rhombohedral CrTeO3F3 (R3) / r2SCAN+U / volume per atom 12 Å³ per atom